Relaxed structures from a DFT study of these cases:
- interstitial N in PtSi (Pnma)
- off-center N on Si's site in PtSi (Pnma)
- off-center N on Pt's site in PtSi (Pnma)
- N at a vacancy of Pt near Pt on Si's site in PtSi (Pnma)

They can include metastable forms and reference structures, such as a clean host or a free molecule. Learned potentials proposed many of the starting structures, and made any amorphous part.

A periodic cell (NPt96Si95), relaxed in PBEsol:
192
Lattice="-11.1608 10.8233 0 11.1608 10.8233 0 0 -10.8233 -11.8373" pbc="T T T"
Si -0.995 -8.164 -11.357
Si 4.602 -4.504 -11.364
Si 4.602 -0.907 -11.364
Si -0.995 2.753 -11.357
Si -0.995 6.33 -11.378
Si -0.995 9.905 -11.378
Si -0.984 -4.531 -11.336
Si -6.563 -0.9 -11.326
Si -0.984 -0.881 -11.336
Si -6.567 2.715 -11.347
Si 4.594 2.697 -11.347
Si 4.598 6.312 -11.326
Pt -2.807 -6.266 -10.669
Pt 2.788 -6.321 -10.717
Pt 2.791 -2.706 -10.715
Pt -8.377 0.91 -10.704
Pt -2.807 0.854 -10.669
Pt 2.788 0.909 -10.717
Pt 2.784 4.502 -10.704
Pt -2.809 8.117 -10.687
Pt 2.738 8.117 -10.726
Pt -2.812 -2.706 -10.635
Pt 8.348 0.972 -10.646
Pt -2.813 4.44 -10.646
Pt -0.014 -6.391 -10.085
Pt -0.018 -2.706 -10.091
Pt -0.014 0.979 -10.085
Pt -5.613 -2.706 -10.013
Pt 5.575 -2.706 -10.031
Pt -5.593 0.929 -10.017
Pt 5.567 0.885 -10.018
Pt -5.594 4.526 -10.018
Pt -0.022 4.544 -10.012
Pt 5.567 4.483 -10.017
Pt -0.033 8.117 -10.024
Pt -0.022 11.691 -10.012
Si 1.836 -4.516 -9.428
Si 1.836 -0.895 -9.428
Si 7.382 -0.889 -9.378
Si -9.363 2.706 -9.378
Si 1.797 2.706 -9.378
Si -3.779 6.301 -9.378
Si 1.776 6.312 -9.396
Si 1.776 9.922 -9.396
Si -3.72 -4.496 -9.283
Si -3.72 -0.915 -9.283
Si -3.77 2.659 -9.342
Si 7.391 2.753 -9.342
Si 3.798 -2.706 -8.39
Si -7.395 0.918 -8.386
Si 3.782 0.902 -8.384
Si -7.378 4.509 -8.384
Si -1.802 4.478 -8.356
Si 3.766 4.493 -8.386
Si -1.812 8.117 -8.377
Si 3.742 8.117 -8.403
Si -1.802 11.757 -8.356
Si -1.678 -2.706 -8.278
Si -1.735 0.864 -8.35
Si 9.426 4.547 -8.35
Pt 0.091 -4.546 -7.884
Pt 0.091 -0.865 -7.884
Pt -5.591 -0.852 -7.787
Pt 5.57 6.264 -7.787
Pt 5.588 -0.908 -7.741
Pt -5.562 2.715 -7.729
Pt 0.016 2.698 -7.741
Pt 5.599 2.697 -7.729
Pt -5.572 6.319 -7.741
Pt -0.009 6.313 -7.742
Pt -0.009 9.922 -7.742
Pt 0.016 13.537 -7.741
Pt -8.36 2.714 -7.062
Pt 2.801 2.697 -7.062
Pt -2.781 6.301 -7.051
Pt 2.768 6.305 -7.073
Pt -2.781 9.934 -7.051
Pt 2.768 9.93 -7.073
Pt -2.656 -0.882 -7.005
Pt 2.809 -0.907 -7.048
Pt -2.768 2.66 -7.03
Pt 8.393 2.752 -7.03
Pt -8.352 6.319 -7.048
Pt 8.505 6.293 -7.005
Si 6.356 8.117 -6.556
Si 1.077 -2.706 -6.52
Si 0.937 0.828 -6.404
Si -4.565 0.878 -6.404
Si 6.574 0.9 -6.409
Si -4.587 4.512 -6.409
Si 0.971 4.496 -6.427
Si 6.596 4.533 -6.404
Si -10.224 4.583 -6.404
Si -4.579 8.117 -6.421
Si 0.958 8.117 -6.44
Si 0.971 11.739 -6.427
N -0.173 -2.706 -5.356
Si -0.977 2.584 -5.396
Si -6.569 2.7 -5.416
Si 4.592 2.712 -5.416
Si -6.565 6.307 -5.41
Si -0.998 6.285 -5.415
Si 4.551 6.284 -5.446
Si -6.565 9.928 -5.41
Si -0.998 9.95 -5.415
Si 4.551 9.951 -5.446
Si -0.977 13.651 -5.396
Si -1.167 -1.348 -4.879
Si 9.994 6.76 -4.879
Pt 7.932 8.117 -4.945
Pt 2.772 0.935 -4.797
Pt -8.389 4.477 -4.797
Pt -2.802 4.5 -4.777
Pt 2.754 4.511 -4.797
Pt -2.801 8.117 -4.778
Pt 2.687 8.117 -4.79
Pt -2.802 11.734 -4.777
Pt 2.754 11.723 -4.797
Pt -2.809 0.905 -4.727
Pt 8.352 4.506 -4.727
Pt -8.315 8.117 -4.745
Pt -0.028 0.667 -4.131
Pt -0.032 4.435 -4.116
Pt -5.585 4.508 -4.085
Pt 5.562 4.517 -4.103
Pt -5.55 8.117 -4.092
Pt -0.042 8.117 -4.105
Pt 5.363 8.117 -4.124
Pt -5.585 11.727 -4.085
Pt 5.562 11.718 -4.103
Pt -0.032 11.8 -4.116
Pt -0.028 15.568 -4.131
Si 1.809 -0.939 -3.482
Si -3.784 2.696 -3.453
Si 1.787 2.692 -3.473
Si -3.774 6.305 -3.454
Si 1.773 6.294 -3.467
Si -9.352 6.351 -3.482
Si -3.774 9.93 -3.454
Si 1.773 9.941 -3.467
Si -3.784 13.539 -3.453
Si 1.787 13.543 -3.473
Si 7.459 6.391 -3.364
Si 7.459 9.844 -3.364
Pt 9.5 8.117 -2.815
Si -1.799 4.507 -2.462
Si 3.779 4.514 -2.477
Si -7.351 8.117 -2.457
Si -1.794 8.117 -2.451
Si -7.394 11.72 -2.485
Si -1.799 11.728 -2.462
Si 3.779 11.72 -2.477
Si 3.767 15.338 -2.485
Si -1.791 0.864 -2.429
Si 3.725 8.117 -2.439
Si -1.791 15.37 -2.429
Pt 0 2.634 -1.859
Pt 0 13.6 -1.859
Pt 0.073 -0.874 -1.773
Pt -5.548 6.312 -1.811
Pt 0.001 6.28 -1.847
Pt 5.569 6.322 -1.846
Pt -5.548 9.923 -1.811
Pt 5.569 9.913 -1.846
Pt 0.001 9.955 -1.847
Pt -5.564 13.538 -1.822
Pt 5.597 13.52 -1.822
Pt 0.073 17.109 -1.773
Pt -2.782 2.74 -1.124
Pt 2.803 2.713 -1.15
Pt -2.77 6.327 -1.122
Pt 2.786 6.31 -1.139
Pt -8.32 9.927 -1.143
Pt -2.77 9.908 -1.122
Pt 2.786 9.925 -1.139
Pt -2.782 13.495 -1.124
Pt 2.803 13.522 -1.15
Pt 2.841 17.132 -1.143
Pt 8.313 10.028 -1.037
Pt -2.848 17.03 -1.037
Si 1.013 0.903 -0.49
Si -4.584 4.506 -0.485
Si 0.987 4.469 -0.531
Si -4.569 8.117 -0.471
Si 0.983 8.117 -0.532
Si 6.616 8.117 -0.539
Si -4.584 11.729 -0.485
Si 6.574 11.72 -0.494
Si 0.987 11.766 -0.531
Si -4.587 15.339 -0.494
Si 1.013 15.332 -0.49
Si 0.953 18.941 -0.546

A periodic cell (NPt96Si95), relaxed in PBEsol:
192
Lattice="-11.1608 10.8233 0 11.1608 10.8233 0 0 -10.8233 -11.8373" pbc="T T T"
Si -1.204 6.329 -11.544
Si 4.617 -4.531 -11.353
Si 4.627 -0.925 -11.366
Si -6.472 2.782 -11.375
Si -0.988 9.899 -11.366
Si -0.978 -8.126 -11.337
Si -0.992 -4.518 -11.326
Si -6.58 -0.895 -11.342
Si -0.994 -0.919 -11.329
Si -0.987 2.69 -11.309
Si 4.588 2.715 -11.333
Si 4.594 6.324 -11.321
Pt -2.801 -6.27 -10.696
Pt 2.791 -6.301 -10.696
Pt -2.804 -2.682 -10.69
Pt 2.797 -2.691 -10.69
Pt -8.383 0.909 -10.709
Pt -2.809 0.921 -10.691
Pt 2.773 0.916 -10.683
Pt 8.353 0.993 -10.668
Pt 2.786 4.525 -10.692
Pt -2.813 4.585 -10.741
Pt 2.736 8.137 -10.716
Pt -2.835 8.257 -10.698
Pt -0.065 8.021 -10.061
Pt -0.007 -6.332 -10.012
Pt -5.597 -2.7 -10.014
Pt -0.011 -2.727 -10.001
Pt 5.569 -2.72 -10.028
Pt -5.602 0.907 -10.024
Pt -0.013 0.862 -9.993
Pt 5.542 0.899 -10.012
Pt -5.603 4.526 -9.958
Pt -0.019 4.47 -9.997
Pt 5.573 4.515 -10.005
Pt -0.007 11.688 -10.027
Si -3.78 -4.487 -9.37
Si 1.805 -4.502 -9.369
Si -3.781 -0.883 -9.371
Si 1.794 -0.908 -9.355
Si 7.346 -0.837 -9.369
Si -9.343 2.708 -9.39
Si 1.777 2.716 -9.366
Si 7.369 2.745 -9.365
Si -3.811 2.754 -9.41
Si 1.758 6.319 -9.408
Si -3.805 6.355 -9.45
Si 1.782 9.92 -9.399
Si -1.799 -2.715 -8.358
Si 3.803 -2.703 -8.381
Si -7.38 0.899 -8.392
Si -1.808 0.892 -8.37
Si 3.765 0.896 -8.366
Si -7.363 4.518 -8.368
Si -1.828 4.49 -8.41
Si 3.771 4.504 -8.377
Si 9.37 4.485 -8.377
Si -1.818 8.102 -8.406
Si 3.759 8.114 -8.402
Si -1.789 11.692 -8.394
Pt 0.013 9.882 -7.764
Pt 0.029 13.509 -7.757
Pt 0.022 -4.519 -7.721
Pt -5.564 -0.909 -7.742
Pt 0.011 -0.944 -7.701
Pt 5.578 -0.886 -7.732
Pt -5.558 2.679 -7.722
Pt 0.007 2.657 -7.712
Pt 5.576 2.726 -7.735
Pt -5.55 6.331 -7.719
Pt -0.005 6.269 -7.748
Pt 5.588 6.333 -7.739
Pt 8.386 2.643 -7.091
Pt -8.346 2.711 -7.061
Pt -2.778 2.7 -7.055
Pt -8.351 6.327 -7.056
Pt -2.779 6.3 -7.089
Pt 2.787 6.307 -7.07
Pt 8.391 6.282 -7.069
Pt -2.778 9.893 -7.062
Pt 2.802 9.92 -7.064
Pt -2.771 -0.907 -7.037
Pt 2.795 -0.911 -7.043
Pt 2.793 2.696 -7.041
Si -4.584 0.885 -6.405
Si 0.98 0.861 -6.389
Si 6.566 0.913 -6.419
Si -10.157 4.498 -6.437
Si -4.589 4.503 -6.427
Si 0.982 4.485 -6.415
Si 6.56 4.52 -6.424
Si -4.586 8.133 -6.42
Si 0.979 8.087 -6.438
Si 6.595 8.118 -6.407
Si 0.999 11.701 -6.44
Si 0.946 -2.732 -6.328
Si -6.563 2.697 -5.415
Si -0.999 2.668 -5.406
Si 4.579 2.731 -5.41
Si -6.558 6.329 -5.412
Si -1.004 6.29 -5.435
Si 4.567 6.344 -5.437
Si 10.116 6.31 -5.362
Si -0.986 9.898 -5.442
Si 4.586 9.94 -5.433
Si -6.568 9.951 -5.403
Si -0.986 13.507 -5.449
Si -1.053 -0.982 -5.334
Pt 8.377 4.437 -4.875
Pt -2.806 0.895 -4.771
Pt 2.774 0.879 -4.76
Pt -8.375 4.517 -4.794
Pt -2.805 4.508 -4.789
Pt 2.77 4.499 -4.775
Pt -8.355 8.124 -4.785
Pt -2.804 8.102 -4.786
Pt 2.756 8.109 -4.792
Pt -2.798 11.684 -4.797
Pt 2.777 11.722 -4.788
Pt 8.29 8.045 -4.723
Pt -0.072 -2.757 -4.068
Pt -0.019 0.842 -4.084
Pt -5.588 4.509 -4.091
Pt -0.019 4.484 -4.099
Pt 5.567 4.585 -4.113
Pt -0.028 8.092 -4.108
Pt -5.569 8.153 -4.08
Pt 5.529 8.158 -4.114
Pt -0.008 11.695 -4.123
Pt 5.573 11.723 -4.096
Pt -5.585 11.79 -4.089
Pt 0.013 15.293 -4.135
Si -3.775 2.701 -3.454
Si -9.336 6.329 -3.486
Si -3.784 6.309 -3.462
Si 1.777 6.307 -3.462
Si -3.78 9.92 -3.454
Si 1.796 9.916 -3.458
Si -3.728 13.532 -3.481
Si 1.826 13.523 -3.464
Si 1.759 -0.942 -3.44
Si 1.811 2.692 -3.44
Si 7.299 6.261 -3.449
Si 7.464 9.866 -3.387
Si -1.788 0.928 -2.456
Si -1.798 4.535 -2.469
Si 3.764 4.508 -2.45
Si -7.364 8.148 -2.468
Si -1.8 8.125 -2.463
Si 3.734 8.155 -2.464
Si -1.782 11.697 -2.484
Si 3.785 11.742 -2.462
Si 3.791 15.344 -2.466
Si -7.363 11.731 -2.445
Si -1.646 15.315 -2.447
N -2.935 16.46 -2.076
Pt -0.024 -0.961 -1.793
Pt 0.022 2.676 -1.821
Pt -5.545 6.326 -1.816
Pt -0.005 6.291 -1.818
Pt 5.409 6.361 -1.8
Pt 0.009 9.888 -1.828
Pt 5.575 9.929 -1.837
Pt -5.553 9.988 -1.815
Pt 0.057 13.435 -1.828
Pt 5.607 13.517 -1.819
Pt -5.475 13.683 -1.826
Pt 0.164 16.967 -1.792
Pt 8.969 7.564 -1.637
Pt -2.7 13.5 -1.152
Pt 2.846 2.703 -1.122
Pt -2.765 2.776 -1.137
Pt -2.775 6.342 -1.136
Pt 2.725 6.331 -1.131
Pt -8.369 9.925 -1.14
Pt -2.772 9.927 -1.134
Pt 2.796 9.952 -1.122
Pt 8.345 10.117 -1.093
Pt 2.815 13.556 -1.128
Pt 2.875 17.169 -1.148
Si -4.102 15.657 -0.901
Si 6.733 8.071 -0.729
Si 0.989 0.859 -0.522
Si -4.59 4.514 -0.493
Si 1.005 4.488 -0.494
Si 0.993 8.11 -0.479
Si -4.594 8.151 -0.493
Si 0.997 11.68 -0.474
Si 6.567 11.732 -0.489
Si -4.588 11.811 -0.509
Si 0.937 18.869 -0.537
Si 0.992 15.249 -0.442
